Simulation summary

Cu3AlGa2S6 in C2/m by LDA (remark: doubtful) → directionally averaged hole effective mass (harmonic mean) 0.600 m_e
LaAgCdP2 in P3m1 by LDA → computed lowest direct band-gap energy E_dir 0.610 eV